Calculated properties

MgCr<sub>2</sub>O<sub>10</sub>P<sub>2</sub> (space group P1) by r2SCAN + spin-orbit coupling => magnetocrystalline anisotropy constant 0.018 MJ/m³, magnetocrystalline anisotropy energy 0.0093 meV per magnetic atom
SnCrLi<sub>4</sub>O<sub>6</sub> (space group C2) by r2SCAN + spin-orbit coupling => magnetocrystalline anisotropy constant 0.0064 MJ/m³, magnetocrystalline anisotropy energy 0.0044 meV per magnetic atom
Zr2FeIr3Si4 (space group P-4m2) by r2SCAN + spin-orbit coupling => magnetocrystalline anisotropy constant -6.02 MJ/m³, magnetocrystalline anisotropy energy -5.8 meV per magnetic atom
Co<sub>2</sub>TiY<sub>2</sub> (space group Immm) by r2SCAN + spin-orbit coupling => magnetocrystalline anisotropy constant 0.11 MJ/m³, magnetocrystalline anisotropy energy 0.023 meV per magnetic atom
CsRa2Cr2F11 (space group I4/mmm) by r2SCAN + spin-orbit coupling => magnetocrystalline anisotropy constant -0.029 MJ/m³, magnetocrystalline anisotropy energy -0.026 meV per magnetic atom
MnGeTe<sub>4</sub> (space group P2/m) by r2SCAN + spin-orbit coupling => magnetocrystalline anisotropy constant 0.93 MJ/m³, magnetocrystalline anisotropy energy 0.95 meV per magnetic atom, μ₀H_K 11 T, hardness parameter κ 5.29, theoretical limit of the magnetic energy product (BH)_max 8 kJ/m³
Co<sub>2</sub>CaP<sub>2</sub> (space group I4/mmm) by r2SCAN + spin-orbit coupling => magnetocrystalline anisotropy constant -0.46 MJ/m³, magnetocrystalline anisotropy energy -0.10 meV per magnetic atom
CrMnS<sub>4</sub> (space group C2/m) by r2SCAN + spin-orbit coupling => magnetocrystalline anisotropy constant 0.029 MJ/m³, magnetocrystalline anisotropy energy 0.0094 meV per magnetic atom, μ₀H_K 0.13 T, hardness parameter κ 0.33, theoretical limit of the magnetic energy product (BH)_max 45 kJ/m³
Rh<sub>5</sub>Fe<sub>2</sub>Ge (space group Pbam) by r2SCAN + spin-orbit coupling => magnetocrystalline anisotropy constant 0.17 MJ/m³, magnetocrystalline anisotropy energy 0.059 meV per magnetic atom, μ₀H_K 0.41 T, hardness parameter κ 0.44, theoretical limit of the magnetic energy product (BH)_max 215 kJ/m³
MgCrRh6 (space group P4/mmm) by r2SCAN + spin-orbit coupling => magnetocrystalline anisotropy constant -0.26 MJ/m³, magnetocrystalline anisotropy energy -0.18 meV per magnetic atom
RhFeMnSi (space group F-43m) by r2SCAN + spin-orbit coupling => magnetocrystalline anisotropy constant -0.69 MJ/m³, magnetocrystalline anisotropy energy -0.11 meV per magnetic atom
Al<sub>3</sub>Fe<sub>4</sub> (space group I4/mmm) by r2SCAN + spin-orbit coupling => magnetocrystalline anisotropy constant -0.71 MJ/m³, magnetocrystalline anisotropy energy -0.099 meV per magnetic atom
Ir<sub>3</sub>RhV<sub>2</sub> (space group Cmmm) by r2SCAN + spin-orbit coupling => magnetocrystalline anisotropy constant 0.40 MJ/m³, magnetocrystalline anisotropy energy 0.10 meV per magnetic atom
CuCo<sub>2</sub>Sc<sub>2</sub> (space group P4/mbm) by r2SCAN + spin-orbit coupling => magnetocrystalline anisotropy constant -0.73 MJ/m³, magnetocrystalline anisotropy energy -0.18 meV per magnetic atom
PtRuNi<sub>3</sub> (space group P-1) by r2SCAN + spin-orbit coupling => magnetocrystalline anisotropy constant 1.70 MJ/m³, magnetocrystalline anisotropy energy 0.16 meV per magnetic atom, μ₀H_K 6.4 T, hardness parameter κ 2.20, theoretical limit of the magnetic energy product (BH)_max 88 kJ/m³
Zn<sub>4</sub>TiZr<sub>3</sub> (space group P4/mmm) by r2SCAN + spin-orbit coupling => magnetocrystalline anisotropy constant -0.014 MJ/m³, magnetocrystalline anisotropy energy -0.013 meV per magnetic atom
TaFeNi (space group Imma) by r2SCAN + spin-orbit coupling => magnetocrystalline anisotropy constant 0.80 MJ/m³, magnetocrystalline anisotropy energy 0.20 meV per magnetic atom
Zn<sub>2</sub>Ir<sub>2</sub>CoFeTa<sub>2</sub> (space group P-4m2) by r2SCAN + spin-orbit coupling => magnetocrystalline anisotropy constant 0.087 MJ/m³, magnetocrystalline anisotropy energy 0.031 meV per magnetic atom
SnAlNi<sub>6</sub> (space group P4/mmm) by r2SCAN + spin-orbit coupling => magnetocrystalline anisotropy constant -0.12 MJ/m³, magnetocrystalline anisotropy energy -0.014 meV per magnetic atom
Al<sub>2</sub>VTi<sub>3</sub> (space group Cmmm) by r2SCAN + spin-orbit coupling => magnetocrystalline anisotropy constant 0.0095 MJ/m³, magnetocrystalline anisotropy energy 0.0056 meV per magnetic atom
BaCrSe2F (space group P21/m) by r2SCAN + spin-orbit coupling => magnetocrystalline anisotropy constant 0.019 MJ/m³, magnetocrystalline anisotropy energy 0.014 meV per magnetic atom
Sn<sub>3</sub>Pd<sub>12</sub>Mn (space group P4/mmm) by r2SCAN + spin-orbit coupling => magnetocrystalline anisotropy constant 0.011 MJ/m³, magnetocrystalline anisotropy energy 0.017 meV per magnetic atom
Cr<sub>2</sub>Mo<sub>2</sub>V<sub>3</sub> (space group C2/m) by r2SCAN + spin-orbit coupling => magnetocrystalline anisotropy constant 0.013 MJ/m³, magnetocrystalline anisotropy energy 0.0026 meV per magnetic atom
Co<sub>2</sub>SrSb<sub>2</sub> (space group I4/mmm) by r2SCAN + spin-orbit coupling => magnetocrystalline anisotropy constant -0.21 MJ/m³, magnetocrystalline anisotropy energy -0.071 meV per magnetic atom